Computed values

clean β-Ga₂O₃(010) surface, top Ga atom (originally bonded to 3 O) carrying 3 Cl and 1 PMe3 (the surface has 3 H on its O atoms), 1.37 nm² cell / r2SCAN+rVV10 (remark: a state may be metastable; the surface is metastable, as it has a lower form) / Bader charge of the Ga atom 1.70 e / sum of the Bader charges of the ligands -1.56 e / displacement of the Ga atom away from the surface 1.87 angstrom / shortest gallium–surface bond length 1.84 angstrom / number of surface atoms still bonded to the Ga atom 2